1. a shorted capacitor of wurtzite AlN (0001) between Pt(111) electrodes, 8 cation planes thick, fcc Pt strained to fit the film, abrupt single-domain model, with 1/3 N removed for each outermost cation at its top interface, polarized toward the top interface, planes counted from the interface that the polarization points away from: r2SCAN+rVV10 (remark: not checked against measurements; an electrode reconstructed) DOS at the Fermi level in cation layer 1 0.0062 per eV per cation, DOS at the Fermi level in cation layer 2 0.0011 per eV per cation, DOS at the Fermi level in cation layer 3 0.00011 per eV per cation, DOS at the Fermi level in cation layer 4 3.3e-05 per eV per cation, DOS at the Fermi level in cation layer 5 0.00012 per eV per cation, DOS at the Fermi level in cation layer 6 0.0013 per eV per cation